First-principles data

crystal  space group  case  method  result
Ba2LaSbO6  R-3  La vacancy, in the growth that favours it most  r2SCAN with HSE06 band edges  E_form (E_F at midgap) -0.57 eV
GaRuO4  P21/c  (10-1) surface, ending in 2 O over GaRu  r2SCAN  calculated E_gap at the surface 0.30 eV
B1 Ba1 Rh1  P4/nmm  -  r2SCAN+rVV10  exfoliation energy (E_exf) 44.7 meV/Å²; energy per atom required to isolate a layer from the bulk 114 meV/atom; work function of the layer 2.79 eV; monolayer thickness t (top to bottom atomic plane) 5.39 Å; strain ε of the layer when freed from the bulk -0.2 %
Ba1 Cu2 F2 Se2 Sr1  P4mm  -  r2SCAN with HSE06 band edges  n-type doping limit below the CBM 1.76 eV